{"formula": "substitution of Si by W at the coincidence interface formed by the Si-terminated (111) surface of CoSi2 and the (0001) surface of Ru", "case": "most stable site, one solute atom per 0.86 nm², matched at 7:13 surface cells, rotated by 5.2°, Ru strained by 2% and 2%", "xc": "r2SCAN", "remark": "an idealized interface, with no sites tried inside the Ru", "distance from the W solute to the nearest Co atom [Å]": 2.32, "distance from the W solute to the nearest Si atom [Å]": 2.65, "net Bader charge of the W solute [e]": 0.86, "Voronoi cell volume of the W solute [Å^3]": 14.1}